PBEsol with the coupling to phonons gives hexagonal AlNbPt<sub>2</sub> (P6<sub>3</sub>/mmc) a linear specific heat coefficient of 10.64 mJ/(mol K²). r2SCAN predicts that trigonal Li<sub>2</sub>MgSb<sub>2</sub>Sr (P-3m1) has a V/N of 24 Å³/atom. r²SCAN+D4 predicts that trigonal bismuth uranate (P-3m1) has a formation enthalpy of -2.3 eV/atom. r²SCAN+rVV10 predicts that cubic table salt (F-43m) has a D<sub>calc</sub> of 1.68 g cm⁻³, an energy relative to the most stable decomposition products of 137 meV/atom and a cohesive energy of 3.23 eV/atom. As measured, NaCl (Fm-3m) has a cohesive energy of 153 kcal/mol. As measured, NaCl (halite, Fm-3m) has a density of 2.163 g/cm³ (at STP).